First-principles data

Crystal & Space group & Case & Method & Remark & Energy of formation [eV/atom] \\
\hline
YbCoC₂ & Amm2 & - & r2SCAN & - & -0.28 \\
Sr(SH)Cl & C2/m & - & r²SCAN+rVV10 & - & -1.72 \\
Sr₃Al₄O₉ & P1̄ & - & r2SCAN & - & -3.30 \\
TlAcI & R3̄m & - & r²SCAN+rVV10 & - & -1.11 \\
InCrBr₆ & C2 & - & r²SCAN+U+rVV10 & - & -0.99 \\
SrZr0.875Sn0.125O3 & I4/mcm & random alloy & r2SCAN & The cell didn't keep the structure that is given, since the atoms of one kind of site moved 0.36 Å together, so its values are those of a distorted form & -3.45 \\
C₁₈H₁₂Lu₂O₁₄ & P1̄ & - & r²SCAN+rVV10 & - & -0.98 \\
Y₅Si₁.₅Ga₁.₅ & P6₃/mcm & disordered solid solution & r2SCAN & - & -0.69 \\